## Ti₂Al₅NaO₁₂ (Pbam, #55)
r2SCANh, of the electrons alone, at long wavelengths results
optical anisotropy Δn: 0.170
index of refraction (n): 1.861

## CuPt2S4 (P2/m)
HSEsol results
ΔHf: -0.49 eV/atom

## defect chalcopyrite cadmium indium telluride
strained cells' stresses (r2SCAN+rVV10) results
longitudinal modulus used as AMSET input: 48 GPa

## AlY₅Te₄ (I4/m, #87)
G₀W₀@r2SCAN results
τe at 2 eV (G₀W₀): 5.1 fs
G₀W₀ IMFP for 2 eV electrons: 1.6 nm
G₀W₀ IMFP for 5 eV electrons: 0.6 nm

## Ga₂Sr₃P₄ (C2/c, #15)
r2SCAN's bands fitted to HSE06's (with spin-orbit coupling) results
input bandgap (HSE06+SOC): 1.77 eV

## strontium yttrium niobate (P2₁/c, #14), (111) face
r2SCAN meta-GGA results
surface energy: 1.18 J/m²

## MgCd4S5 (I-4)
HSE06 hybrid DFT results
volume: 24.9 Å^3/atom

## Pd₄Ti₃ (R-3, #148)
r2SCAN meta-GGA results
computed Eg: 0.00 eV

## AlFe₄Si₃ (P4/mmm, #123)
r2SCAN meta-GGA results
shear modulus: 166 GPa
Young modulus: 410 GPa

## Ni₄RbAs₃ (P4/mmm, #123)
r2SCAN+rVV10 results
computed Eg: 0.00 eV

## Ta₆Ca₃O₁₁ (P-3m1, #164)
r2SCAN meta-GGA results
ε∞ (r2SCAN): 6.28

## AlB2-type magnesium diboride (P6/mmm, #191)
r2SCAN meta-GGA results
ρ_calc: 2.67 g/cm³
energy above the convex hull of competing phases: -34 meV per atom
cohesive energy Ec: 4.87 eV/atom
total density of states (TDOS) at EF: 0.22 per eV per atom
expt.: density 2.63 g/cm³ (hexagonal, theoretical density), cohesive energy 323.3 kcal/mol (derived from the formation enthalpy)

## YAlO3 (Pnma), element: O, hole: whole
r2SCAN meta-GGA results
offset of the first spectral maximum above the first inflection: 2.1 eV

## Sc4Ir7Ge6 (Im-3m)
r2SCAN meta-GGA results
resistivity ρ at 300 K: 54.5 μΩ-cm

## GeAs4Se7 (P-3m1)
HSE06 with spin-orbit coupling where it matters, at 300 K results
m*_DOS,e (HSE06): 0.21 mₑ

## MnCaF₆ (R-3, #148)
r2SCAN+U results
remark: the magnetic order is undecided
total magnetic moment per atom: 0.38 Bohr magnetons per atom

## NiHg₂TeO₆ (R-3, #148)
r2SCAN+U results
mean free path at which the normalized cumulative κph reaches 0.5 at 300 K in r²SCAN+U BTE calculations: 41.6 nm
Γ_4ph/Γ_total of heat-carrying phonons at 300 K (r2SCAN+U, BTE): 19.9 %

## Rh₂PuSi₂ (I4/mmm, #139)
r2SCAN meta-GGA results
maximum magnetic moment on an individual atom: 4.89 μB
saturation magnetization: 0.00 T
abs(P(EF)): 0.00 %
E(lowest non-FM order) − E(FM): -33 meV per magnetic atom

## In₂Ag₃ (P-3m1, #164)
r2SCAN meta-GGA results
ρ_calc: 8.69 g/cm³
energy above the convex hull of competing phases: 21 meV per atom
cohesive energy Ec: 2.71 eV/atom
total density of states (TDOS) at EF: 0.25 per eV per atom

## Cu₄GeS₄ (P2₁/c, #14)
r2SCAN meta-GGA results
volume: 17.4 Å^3/atom

## BaSn2P2 (R-3m), temperature: 300
Boltzmann equation in the hybrid HSE06+D3 results
remark: without scattering by electrons
average lattice thermal conductivity at 300 K from the Boltzmann transport equation (HSE06): 9.55 W/m·K
smallest principal value of the HSE06 BTE lattice thermal conductivity tensor at 300 K: 8.22 W/m·K
κph anisotropy ratio (max/min, 300 K, HSE06-BTE): 1.24

## NiNa₃O₃ (P-1, #2)
r2SCAN+U results
shear modulus: 28 GPa
Young modulus: 73 GPa

## Ga₂Zn₃Cu₄ (R-3m, #166)
r2SCAN meta-GGA results
volume: 13.6 Å^3/atom

## Ag2CuAsS4 (I-4)
HSE06 hybrid DFT results
computed direct gap Eg^dir: 1.34 eV